[DFT-LDA] polar orthorhombic (Pca21) HfO₂ with Gd on 12.5% of the cation sites and compensating vacancies on 3.12% of the O sites, biaxially strained (-2%) (001) film, one Hf₂₈Gd₄O₆₂ special quasi-random supercell, monodomain state, direction 1 the long axis and direction 3 the polar axis, with P measured from fluorite (remark: not checked against measurements; functionals disagree widely): piezoelectric charge constant d33,f of a clamped film, perpendicular to the film plane = -1.42 pm/V